At the PBE0 level, SrBrF5 (P21/m) (remark: without LO-TO splitting) shows a top zone-centre optical mode of 650 cm^-1.
At the r²SCAN level, Ca2Mg(CO3)3 (Cc) (temperature: 300) shows a c-axis lattice thermal conductivity at room temperature from the Boltzmann transport equation with r2SCAN of 1.59 W m⁻¹ K⁻¹.